α-quartz silica, technetium incorporated on the silicon sublattice, charge 0, spin 1/2, about C2 symmetry, nucleus: Tc with 4 O at 1.85 to 1.86 Å, part of the defect and with the most spin | PBEsol on HSE06 geometries (remark: not checked against measurements; the ground state is unsure) | quadrupole coupling eQVzz/h of ⁹⁹Tc: -9.97 MHz